DFT-r2SCAN gives GeNb(PO4)3 (R3c, #161) a refractive indices for light polarised (across c) of 1.776 and a refractive indices for light polarised (along c) of 1.737.
r2SCAN+rVV10 predicts that AuF (P21/m, #11) has a mean phonon frequency (Au) of 126 cm-1 and a mean phonon frequency (F) of 285 cm-1.
r2SCAN+rVV10 gives AgSc5Se8 (F-43m, #216) a mean on site force constant (Ag) of 64 N/m, a mean on site force constant (Sc) of 123 N/m and a mean on site force constant (Se) of 109 N/m.
r2SCAN + SOC gives valence-band holes in Sr3Lu2O6 (I4/mmm, #139) a Seebeck coefficient at 300 K (doping 1e+18 per cm³) of 678 μV/K, a Seebeck coefficient at 300 K (doping 1e+19 per cm³) of 480 μV/K, a Seebeck coefficient at 300 K (doping 1e+20 per cm³) of 283 μV/K and a Seebeck coefficient at 300 K (doping 1e+21 per cm³) of 105 μV/K.
DFT-r2SCAN predicts that Sc2MgGa2 (P4/mbm) has a mean phonon frequency (Sc) of 177 cm-1, a mean phonon frequency (Mg) of 214 cm-1 and a mean phonon frequency (Ga) of 149 cm-1.
DFT-r2SCAN predicts that Ba4Bi2O9 (P-1, #2) has a static permittivity of 21.7.
DFT-r2SCAN predicts that ScZr3F15 (R-3c, #167) (T/K = 300) has a frequency below which heat is carried in 100 nm grains (50%) of 86 cm-1 and a frequency below which heat is carried in 100 nm grains (90%) of 242 cm-1.
r2SCAN + SOC predicts that BaAs2P (C2/m) (remark: The undoped crystal's own electrons and holes change the coefficient by 10 μV/K or more up to 10¹⁸ per cm³ at 600 K and up to 10¹⁹ at 900 K, and the second set's often at heavier doping and lower temperature too. Those values, of which some even have their sign reversed, hang on the gap, and on giving electrons and holes the same relaxation time. r2SCAN usually makes a gap too narrow. HSE06 gives these bands a gap of 0.91 eV) has a undoped conductivity over relaxation time (third, 300 K) of 5.4e-06 ×10¹⁸ per Ω m s, a undoped conductivity over relaxation time (third, 600 K) of 0.0061 ×10¹⁸ per Ω m s and a undoped conductivity over relaxation time (third, 900 K) of 0.088 ×10¹⁸ per Ω m s.